Calculated properties

1. Mg$_2$HgMnTe$_4$ in P3m1: SCAN (remark: not the ground state) volume 33 Å³ per atom
2. Ba$_2$Sr$_2$Se$_3$Te in I4/mmm, at 8 GPa: HSE06 volume 31 Å³ per atom
3. orthorhombic Ti$_3$Sn: HSE06 volume 18 Å³ per atom
4. Mg$_3$CdHf$_4$Pt$_6$ in Pm: PBEsol volume 18 Å³ per atom